Computed values

chlorine substituting for oxygen in amorphous indium gallium oxide with In:Ga = 1:2, at an O site originally bonded to Ga at 1.86 Å, Ga at 1.87 Å, Ga at 2.06 Å, Fermi level at the conduction band minimum, against ½Cl2 and ½O2 by r2SCAN meta-GGA (remark: a learned potential made the glass; not checked against measurements; one site in one model; in a larger cell the conduction band may take its electrons; includes a lasting rearrangement of the glass) -> defect formation energy, q = -1 3.13 eV
cubic In3AlAs4 in P-43m, Sn_Al defect, an ordered alloy, in the growth that favours it most, with chemical potentials relative to the elements of -0.18 eV for Sn and -1.22 eV for Al by r2SCAN+rVV10 with HSE06 band edges + a hydrogenic model with r2SCAN's band mass (remark: not checked against measurements) -> formation energy (charge 0, Fermi level at VBM) 0.35 eV